DFT results

DFT (r2SCAN) predicts that the Gaᵢ–In_{Ga} complex in wurtzite GaN (space group P6₃mc, hexagonal) (charge +1, atom: N with 3 Ga at 1.92 to 1.94 Å and 1 In at 2.11 Å, 2.1 Å from the defect) has a ground-state Bader charge of N of -1.60 e and a defect-induced change in the Bader charge on nitrogen of 0.01 e.